First-principles data

Calculations on tetragonal ordered Sr1.5Ca0.5AuSb in P-4m2 with DFT-LDA yield an electron effective mass of 0.12 electron masses.
With r2SCAN+D3(BJ)-ATM, we obtain for monoclinic ZnC4H4Se4 in C2 (remark: doubtful) an electron effective mass of 1.86 electron masses.
With MGGAC, we obtain for monoclinic ordered Cd0.25Zn0.75S0.5Se0.5 in Pm an electron effective mass of 0.19 electron masses.
With DFT (PBEsol), we obtain for cubic Zr3PbO8 in P-43m an electron effective mass of 1.01 electron masses.